DFT results

## aqueous cleavage of the Si-O bond of Si(CH2SiH3)(OH)2-OSiH3 (a cluster model of a low-k film or a silane's monolayer) by water (helped by H3PO4), 1 M etchant, 3 more waters treated explicitly, associative channel
ωB97M-V/SMD//B3LYP-D4 results
remark: this method missed its lab check; the change with temperature is unreliable
overall free-energy barrier ΔG‡ (80 °C, largest climb from the reactants or any earlier minimum): 107.6 kJ mol⁻¹
log10 k (Eyring, per bond, k in s⁻¹, 80 °C, 1 M etchant): -3.1
overall free-energy barrier ΔG‡ (160 °C, largest climb from the reactants or any earlier minimum): 125.9 kJ mol⁻¹
log10 k (Eyring, per bond, k in s⁻¹, 160 °C, 1 M etchant): -2.2